DFT results

Compound, Symmetry, Functional, Mean distance from S to its 6 nearest neighbours [Å], Mean distance from Se to its 6 nearest neighbours [Å]
monoclinic La4O4SeS, "C2/m, no. 12", DFT (PBEsol), 3.049, 3.066